{"formula": "amorphous Si71B24Ti5 oxide", "xc": "r²SCAN with HSE06's shift", "remark": "a learned potential made the glass", "index of refraction (n) for 633 nm light": 1.466}
{"formula": "amorphous Zn77Ge13W10 oxide", "xc": "r²SCAN", "remark": "a learned potential made the glass", "static dielectric constant ε_0": 12.6}
{"formula": "amorphous 78.8SnO₂–21.2Ga₂O₃ (mol%)", "xc": "r²SCAN", "remark": "a learned potential made the glass", "static dielectric constant ε_0": 15.0}
{"formula": "amorphous 56.2Ga₂O₃–43.8SiO₂ (mol%)", "xc": "r²SCAN with HSE06's shift", "remark": "a learned potential made the glass", "index of refraction (n) for 633 nm light": 1.756}
{"formula": "amorphous Ge25Se46Te29", "xc": "r²SCAN+rVV10", "remark": "a learned potential made the glass", "mass density ρ_m [g/cm3]": 4.700, "modulus of elasticity in tension [GPa]": 17.5, "mean number of nearest neighbours": 2.53, "bond length (mean) [angstrom]": 2.486, "energy of formation ΔE_f [eV/atom]": -0.0993}
{"formula": "a-Ge₁₈Ga₁₁S₇₁", "xc": "r²SCAN+D3", "remark": "a learned potential made the glass", "per-atom formation energy [eV/atom]": -0.296}
{"formula": "amorphous La oxynitride with 20% N", "xc": "r²SCAN+rVV10", "remark": "a learned potential made the glass", "mass density ρ_m [g/cm3]": 6.100, "modulus of elasticity in tension [GPa]": 69.6, "average cation coordination number": 5.76, "bond length (mean) [angstrom]": 2.452, "energy of formation ΔE_f [eV/atom]": -3.12}
{"formula": "a-Sb₄₀Se₆₀", "xc": "r²SCAN", "remark": "a learned potential made the glass", "static dielectric constant ε_0": 27.3}
{"formula": "a-Ga₂₀Ge₁₈S₅₀Se₁₂", "xc": "r²SCAN with HSE06's shift", "remark": "a learned potential made the glass; this method failed a lab check: Tauc gap, between like materials", "theoretical band gap energy by the Tauc method [eV]": 2.30}
{"formula": "amorphous Sb24Ge11.5Se38.1S26.4", "xc": "r²SCAN+D3", "remark": "a learned potential made the glass", "per-atom formation energy [eV/atom]": -0.208}
{"formula": "amorphous 46.7B₂O₃–20Y₂O₃–33.3SiO₂ (mol%)", "xc": "r²SCAN+rVV10", "remark": "a learned potential made the glass", "mass density ρ_m [g/cm3]": 3.013, "modulus of elasticity in tension [GPa]": 60.7, "average cation coordination number": 4.19, "bond length (mean) [angstrom]": 1.801, "energy of formation ΔE_f [eV/atom]": -2.95}
{"formula": "a-Hf₀.₅₅Al₀.₄₅O₀.₇₁N₀.₇₁", "xc": "r²SCAN", "remark": "a learned potential made the glass", "static dielectric constant ε_0": 18.4}
{"formula": "a-HfO₁.₈₅₄N₀.₀₉₈", "xc": "r²SCAN with HSE06's shift", "remark": "a learned potential made the glass", "theoretical band gap energy by the Tauc method [eV]": 4.73, "index of refraction (n) for 633 nm light": 2.141}
{"formula": "a-C₆₈H₂₆Si₆ (2.224 g/cm3)", "xc": "r²SCAN+rVV10", "remark": "a learned potential made the glass", "modulus of elasticity in tension [GPa]": 206, "mean number of nearest neighbours": 3.38, "bond length (mean) [angstrom]": 1.542, "energy of formation ΔE_f [eV/atom]": 0.310, "scalar pressure [GPa]": 5.7}
{"formula": "a-H₅₀Si₁₈N₁₇B₁₅ (2.153 g/cm3)", "xc": "r²SCAN+rVV10", "remark": "a learned potential made the glass", "modulus of elasticity in tension [GPa]": 113, "bond length (mean) [angstrom]": 1.758, "energy of formation ΔE_f [eV/atom]": -0.234, "scalar pressure [GPa]": 11}
{"formula": "amorphous 28.2Al₂O₃–41SiO₂–30.8MgO (mol%)", "xc": "r²SCAN+rVV10", "remark": "a learned potential made the glass", "mass density ρ_m [g/cm3]": 2.836, "modulus of elasticity in tension [GPa]": 118, "average cation coordination number": 4.43, "bond length (mean) [angstrom]": 1.817, "energy of formation ΔE_f [eV/atom]": -3.08}